[DFT-r2SCAN] AgRhYLa (space group No. 216) (remark: metallic, and in good metals electrons carry most of the heat): K/μ = 4.98, longitudinal wave speed c_L = 3.65 km/s, sound velocity v_T (shear mode) = 1.45 km/s, average elastic wave velocity v_m = 1.65 km/s, Θ_D = 171 K, κ_L,min = 0.44 W/(m K)
[r2SCAN+rVV10] Ba2LaGaS5 (space group Cmc21): K/μ = 1.99, longitudinal wave speed c_L = 4.12 km/s, sound velocity v_T (shear mode) = 2.26 km/s, average elastic wave velocity v_m = 2.52 km/s, Θ_D = 249 K, κ_L,min = 0.53 W/(m K)
[DFT-r2SCAN] ZnPdBaGe2 (space group No. 119) (remark: metallic, and in good metals electrons carry most of the heat): K/μ = 2.09, longitudinal wave speed c_L = 3.99 km/s, sound velocity v_T (shear mode) = 2.16 km/s, average elastic wave velocity v_m = 2.41 km/s, Θ_D = 258 K, κ_L,min = 0.60 W/(m K)
[DFT-r2SCAN] AlNiV3 (space group No. 11) (remark: metallic, and in good metals electrons carry most of the heat): K/μ = 2.01, longitudinal wave speed c_L = 6.64 km/s, sound velocity v_T (shear mode) = 3.63 km/s, average elastic wave velocity v_m = 4.05 km/s, Θ_D = 512 K, κ_L,min = 1.4 W/(m K)